DFT results

Compound  System  Theory  Remark  Result
hydroxylated (-111) surface of monoclinic HfO<sub>2</sub>, with 2.3 terminal and 2.3 bridging OH per nm²  recoil ejection of Hf from the surface, Hf atom 2.28 Å below the topmost atom, with 6 Hf-O bonds to the surface, recoil along the outward surface normal, 1.31 nm² cell, 0 K  r2SCAN molecular dynamics  not checked against measurements; it probably comes clear as an ion, and the cost of making it neutral is counted; may be off, as the trajectory didn't conserve energy well; it passes close to another atom; a weaker kick sends it skimming sideways, and might free it in the end  threshold recoil energy (at which the Hf leaves as HfO2(OH)) 21.5 eV
initially bare W(110), then modified (added O: 21.2 per nm²)  recoil ejection of O from the surface, kick along the outward normal to the O atom, which has 1 O-W bond to the surface and is outermost, 0.85 nm² cell at 0 K  r2SCAN molecular dynamics  this method missed its lab check on differences between elements' cohesive energies  threshold recoil energy 8.94 eV; ratio of the threshold recoil energy to the frozen-atom removal energy 1.12
fluorinated rutile SnO2(110), with 4.7 terminal F and 4.7 bridging F per nm²  recoil ejection of O from the surface, O atom 2.02 Å below the topmost atom, with 3 O-Sn bonds to the surface, recoil along the outward surface normal, 1.29 nm² cell, 0 K  r2SCAN molecular dynamics  not checked against measurements  threshold recoil energy 8.79 eV; ratio of the threshold recoil energy to the frozen-atom removal energy 1.22
initially bare Si(100), with buckled dimers (p(2×2)), then modified (added Br: 13.5 per nm²)  recoil ejection of SiBr3 from the surface, kick along the outward normal to the group SiBr3 as a whole, which has 1 Si-Si bond to the surface and whose Si lies 2.04 Å below the highest atom, 1.18 nm² cell at 0 K  r2SCAN molecular dynamics  this method missed its lab check on differences between elements' cohesive energies; the threshold for a recoil of one of its atoms alone could be quite different  threshold recoil energy (at which the Si leaves as Si2Br5) 2.49 eV
surface formed when 18.8 O atoms per nm² are added to clean Ge(100) with p(2×2) dimer buckling  recoil ejection of GeO from the surface, GeO kicked as a unit along the outward surface normal, shared ligands included, bound by 3 Ge-O and 1 O-Ge bonds, Ge 1.11 Å below the topmost atom, 1.28 nm² supercell, T = 0 K  r2SCAN molecular dynamics  this method missed its lab check on differences between elements' cohesive energies; the threshold for a recoil of one of its atoms alone could be quite different  threshold recoil energy (at which the Ge leaves as GeO2) 17.7 eV
clean In<sub>0.5</sub>Ga<sub>0.5</sub>As(110) surface  recoil ejection of In from the surface, In atom 0.71 Å below the topmost atom, with 3 In-As bonds to the surface, recoil along the outward surface normal, 1.46 nm² cell, 0 K  r2SCAN molecular dynamics  not checked against measurements  threshold recoil energy 5.84 eV; ratio of the threshold recoil energy to the frozen-atom removal energy 1.10
surface obtained by adding 6.1 F atoms per nm² to bare Cu(111)  recoil ejection of CuF from the surface, kick along the outward normal to the group CuF as a whole with ligands that it shared with its neighbours, which has 9 Cu-Cu and 2 F-Cu bonds to the surface and whose Cu lies 1.44 Å below the highest atom, 0.66 nm² cell at 0 K  r2SCAN molecular dynamics  this method missed its lab check on differences between elements' cohesive energies; may be off, as the trajectory didn't conserve energy well; the threshold for a recoil of one of its atoms alone could be quite different  threshold recoil energy 5.29 eV; ratio of the threshold recoil energy to the frozen-atom removal energy 1.06
rearranged form of amorphous Al2O3 with OH, then modified (OH replaced by Cl: 5.4 per nm²)  recoil ejection of AlCl2 from the surface, kick along the outward normal to the group AlCl2 as a whole, which has 2 Al-O bonds to the surface and whose Al lies 1.77 Å below the highest atom, 1.11 nm² cell at 0 K  r2SCAN molecular dynamics  not checked against measurements; may be off, as the trajectory didn't conserve energy well; a learned potential made the glass; the threshold for a recoil of one of its atoms alone could be quite different  threshold recoil energy 23.1 eV; ratio of the threshold recoil energy to the frozen-atom removal energy 2.87